HSE06 run on tetragonal Ti4Ru5Ge (P4/mmm) (remark: doubtful: it includes the strain energy of another functional's geometry) finished: formation energy per atom = -0.9 eV per atom
PBEsol run on rhombohedral Sc3In2Al3N8 (R3m) finished: single-crystal elastic constant C13 = 97.26 GPa, single-crystal elastic constant C33 = 463.4 GPa, single-crystal elastic constant C44 = 126.8 GPa, Poisson's ratio (Hill) = 0.241
HSE06 run on Ba2Sr3InGa5 (P-6m2), Zn substituting for Ga (3-fold site), 1 in 20 finished: mean density of states in a window of roughly ±0.4 eV centred on E_F = 0.472 states/eV per atom
r²SCAN+D3(BJ) run on 4Hb-TaSe2 (P63/mmc), S substituting for Se (site 2 of 2), 1 in 32 (remark: doubtful: the cells may differ in a second way, such as a distortion that only some of them made, so their differences needn't come from the stated change) finished: ΔE_sub = -0.7 eV
PET-MAD-S 1.6 (machine-learned potential) run on orthorhombic Ta4TiNb4 (Fmmm) finished: formation energy per atom = 0.0 eV per atom
r2SCAN run on rhombohedral BaSrCl4 (R-3m), O(Cl) (10-fold site), sublattice concentration 1/16 finished: net magnetic moment of the simulation cell (spin only) = 0.998 μ_B, max. atomic spin moment m_s = 0.742 μ_B
HSEsol run on orthorhombic AuAg12Sn3 (Amm2), Sn(Ag)^0 (site 1 of 7), periodic cell with 32 atoms finished: mean density of states in a window of roughly ±0.4 eV centred on E_F = 0.234 states/eV per atom
LDA run on orthorhombic Pb5SSe2Te2 (Imm2) (remark: doubtful: it includes the strain energy of another functional's geometry) finished: formation energy per atom = -0.5 eV per atom
mBEEF run on rhombohedral KRhSe2(11-20) surface (R3m), 9.6 Å slab finished: electron affinity (EA) = 3.4 eV
PBE0@PBE run on trigonal W2Mo2Se3Te5 (P3m1), W(Mo)^0 (site 1 of 2), periodic cell with 36 atoms finished: calculated largest E_g near the Fermi energy = 1.748 eV, calculated energy gap between occupied and unoccupied states = 1.748 eV
rMS-RPBEl run on monoclinic VPt4Pd2(001) surface (C2/m), 12.2 Å slab (remark: doubtful: it includes the strain energy of another functional's geometry) finished: surface energy per unit area = 2.0 J m⁻²
r2SCAN run on rhombohedral Cd5S3Te2(11-20) surface (R3m), 8.6 Å slab finished: ionization energy = 5.8 eV